Computed values

compound  space group  case  theory  remark  total-energy difference E − E_P4mm [meV atom⁻¹]
cubic lead(II) titanate  #221  Pm-3m starting model  PBE+U  -  33.47
L10 NiFe  #123  initial space group P4/mmm  r2SCAN  doubtful: it includes the strain energy of another functional's geometry  -31.91
cubic SrTiO3  Pm-3m  -  PBE  -  1.28
rhombohedral barium metatitanate  -  -  PBEsol  -  -1.36
2H delafossite copper indium oxide  -  -  PBE+D4  doubtful: it includes the strain energy of another functional's geometry  -399.5
cubic potassium metaniobate  -  -  PBEsol  -  4.53
AgBiO$_{2}$  #12  -  SevenNet-l3i5+D3(BJ) (machine-learned potential)  -  -146.3